## CrF3 [C2/m]
r2SCAN+U+rVV10 shifted to the HSE06 gap results
RI (long-wavelength limit): 1.56
high-frequency dielectric constant: 2.44
n(589 nm): 1.58
long-wavelength Δn: 0.078
birefringence at a wavelength of 589 nm: 0.082
Abbe number: 56
lab value: CrF3 (R-3c): refractive index 1.568 (at 589 nm, middle principal value)

## Cs3I2Cl [P-3m1, No. 164]
r2SCAN shifted to the HSE06 gap + SOC results
RI (long-wavelength limit): 1.68
high-frequency dielectric constant: 2.81
n(589 nm): 1.71
long-wavelength Δn: 0.008
birefringence at a wavelength of 589 nm: 0.009
Abbe number: 29

## Ag6AtCl5 [C2/m, No. 12]
r2SCAN shifted to the HSE06 gap results
RI (long-wavelength limit): 2.21
high-frequency dielectric constant: 4.86
n(589 nm): 2.31
long-wavelength Δn: 0.006
birefringence at a wavelength of 589 nm: 0.009
direct absorption onset at α = 1 μm⁻¹: 3.15 eV

## Rb2PdBrCl3 [Amm2]
r2SCAN+rVV10 shifted to the HSE06 gap results
RI (long-wavelength limit): 1.73
high-frequency dielectric constant: 3.00
n(589 nm): 1.78
long-wavelength Δn: 0.216
birefringence at a wavelength of 589 nm: 0.258
Abbe number: 22